Within optB88-vdW//r2SCAN+rVV10, the reaction F* + SiMe3(NMe2) → NMe2* + SiMe3F (SiMe3(NMe2) = (dimethylamino)trimethylsilane) on amorphous SiO2 with a surface F density of 4.1 nm⁻² (simulation cell cross-section 1.45 nm²) (remark: r2SCAN+rVV10 missed its lab check on barriers; one patch of a glass that a learned potential made; the slab has a lower form) is found to have an E_a from the adsorbed state of 1.19 eV and a transition-state energy relative to the separated reactants of 0.29 eV.
Substitutional Be on the Al site at the (111) intrinsic stacking fault in AlP (aluminum phosphide) [#216] (q = -1, with respect to the same defect in the bulk on the polar fault's low-energy side) was studied in r2SCAN (VASP) (remark: not checked against measurements; uncertain by about 0.005 eV from the potential step across the fault), where its site energy ΔE in a hexagonal (h) stacking environment, 0.4 Å from the centre of the planar defect towards the cation-terminated face equals 0.053 eV, its E_site (hexagonal stacking, 2.8 Å from the fault midplane toward the anion face) equals 0.023 eV, its E_seg (cubic stacking, 3.6 Å from the fault midplane toward the cation face) equals 0.064 eV, its site energy at 5.9 Å from the fault center toward the anion face (cubic stacking) equals 0.000 eV and its E_seg (cubic stacking, 9.9 Å from the fault midplane toward the cation face) equals 0.067 eV.